Simulation summary

Task: estimate the r2SCAN result for Ti₅PtB₈ [No. 47].
Answer: volume per atom 10 Å³ per atom

Q: What does r2SCAN+U+rVV10 give for Cs₂W₂O₇ [No. 64]?
A: The theoretical VBM–CBM gap is 4.5 eV.

Q: What does r2SCAN give for K₃SbO [No. 1]?
A: The clamped-ion permittivity ε∞ computed with the r2SCAN functional is 5.02.

Task: estimate the r2SCAN+rVV10 result for the WTeSe (10-11) surface [No. 159] (remark: may be polar).
Answer: surface energy γ 0.8 J m⁻²

Task: estimate the r2SCAN result for BeCN₂ [No. 51].
Answer: net magnetic moment μ 0.0 μB/atom

Q: What does r2SCAN give for Nb₃MoMnBeSi₂ [No. 12]?
A: The net magnetic moment μ is 0.0 μB/atom.

Q: What does r2SCAN give for BaLa₃Ru₇IrB₈ [No. 2]?
A: The enthalpy of formation is -0.6 eV atom⁻¹.

Task: estimate the r2SCAN+rVV10 result for SrMg₄Te₅ [No. 198].
Answer: net magnetic moment μ 0.0 μB/atom

Task: estimate the HSE06 result for Cs2InBr5 [P4/mmm].
Answer: theoretical VBM–CBM gap 2.9 eV

Task: estimate the r2SCAN+rVV10 result for ZnInAl2AsSe4 [P1].
Answer: enthalpy of formation -0.8 eV atom⁻¹

Q: What does r2SCAN+rVV10 give for the Ca₄(CN₂)N₂ (100) surface [No. 62]?
A: The valence band maximum below the vacuum level is 3.5 eV.

Q: What does r2SCAN give for TaW₃B₄ [No. 8]?
A: The density is 15.29 g/cc, the ΔE vs. competing phases is -3 meV per atom, the energy of cohesion is 7.57 eV atom⁻¹ and the density of states at the Fermi level is 0.31 per eV per atom.